Calculated properties

r2SCAN+SOC predicts that a (001) slab of monoclinic LiAgF4 (space group P21/c, #14) (t_film = 12.1 Å) (remark: doubtful: it includes the strain energy of another functional's geometry) has an E_surf of 0.2 J/m2.
PBEsol predicts that a (10-10) slab of trigonal InAlAs2 (space group P-3m1, #164) (t_film = 13.3 Å) has an E_surf of 0.7 J/m2.
PBEsol gives a (11-20) slab of trigonal Mg4S2SeTe (space group P3m1, #156) (t_film = 8.4 Å) an E_surf of 0.4 J/m2.
LDA predicts that a (11-20) slab of WC-type MoC (t_film = 8.7 Å) (remark: doubtful: it includes the strain energy of another functional's geometry) has an E_surf of 3.8 J/m2.
PBEsol predicts that a (010) slab of orthorhombic Sr2PdO3 (space group Immm, #71) (t_film = 7.9 Å) has an E_surf of 1.2 J/m2.
PET-MAD-S 1.6 (machine-learned potential) gives a (11-20) slab of trigonal NbAlMo (space group P3m1, #156) (t_film = 6.8 Å) an E_surf of 2.4 J/m2.
MACE-MPA-0 (machine-learned potential) predicts that a (0001) slab of corundum-type In2O3 (space group R-3c, #167) (t_film = 7.3 Å) has an E_surf of 1.1 J/m2.
PBEsol predicts that a (001) slab of monoclinic CoNiSi2 (space group P21, #4) (t_film = 8.8 Å) has an E_surf of 1.5 J/m2.